Calculated properties

| formula | symmetry | theory | mean energy of a set of vacancies [eV] |
|---|---|---|---|
| ScMg₂Zn | #139 | r²SCAN | 1.27 |
| NdNiAl₂ | #63 | r²SCAN | 2.15 |